DFT results

crystal; case; functional; remark; result
*IrF2 → *IrF + *F over Ir(111); -; harmonic transition-state theory on r²SCAN+rVV10//rev-vdW-DF2; the same calculation in rev-vdW-DF2 missed its lab check on barriers; "log10 of the forward rate coefficient in s⁻¹ at 200 °C 10.7; log10 of the forward rate coefficient in s⁻¹ at 300 °C 11.0; log10 of the forward rate coefficient in s⁻¹ at 400 °C 11.2; log10 of the backward rate constant in site⁻¹ s⁻¹ at 300 °C and unit coverages 7.9"
RhO(acac)(ads) → RhO(ads) + acac(ads) on Rh(111); acac: acetylacetonate; harmonic transition-state theory on RPBE//rev-vdW-DF2; DFT didn't follow the whole path; "log10 of the forward rate coefficient in s⁻¹ at 200 °C -1.7; log10 of the forward rate coefficient in s⁻¹ at 300 °C 1.0; log10 of the forward rate coefficient in s⁻¹ at 400 °C 2.9; log10 of the backward rate constant in site⁻¹ s⁻¹ at 300 °C and unit coverages 9.9"
*CHNH2 → *CHNH + *H over Ru(0001); -; harmonic transition-state theory on RPBE//rev-vdW-DF2; -; "log10 of the forward rate coefficient in s⁻¹ at 200 °C 3.2; log10 of the forward rate coefficient in s⁻¹ at 300 °C 5.0; log10 of the forward rate coefficient in s⁻¹ at 400 °C 6.2; log10 of the backward rate constant in site⁻¹ s⁻¹ at 300 °C and unit coverages 0.4"
the reaction MoF5* → MoF4* + F* on Si-terminated Mo5Si3(110); -; harmonic transition-state theory on r²SCAN+rVV10//rev-vdW-DF2; "the same calculation in rev-vdW-DF2 missed its lab check on barriers; it probably has a faster way to split"; "log10 of the forward rate coefficient in s⁻¹ at 200 °C 12.1; log10 of the forward rate coefficient in s⁻¹ at 300 °C 12.2; log10 of the forward rate coefficient in s⁻¹ at 400 °C 12.3; log10 of the backward rate constant in site⁻¹ s⁻¹ at 300 °C and unit coverages 10.9; log10 of the fraction of gas-phase collisions with the surface that lead to reaction at 300 °C 0.0"